Computed values

Task: estimate the r2SCAN+rVV10 result for ClCr2ISe2 in Pmm2, #25 (ε_biax = +1% in the (001) plane).
Answer: maximum first-shell bond length around iodine 2.692 Å and strain along the (001) plane normal -1.053 %